Simulation summary

Ga3≡N• dangling bond near the Si3N4/polar GaN interfaces, 0.8 Å into the GaN from interface 2, the N face, (000-1), of GaN against Si3N4, total charge +1, reaction: N-H + H on an anion → bare N + H2 / HSE06 (remark: one path at one site in one model; the end was held apart, and is no minimum; a lower spin state wasn't relaxed; not checked against measurements) / energy of the reaction end point, taking the isolated charge-neutral dangling bond plus H2(g) plus a hole at the GaN VBM as zero: -0.17 eV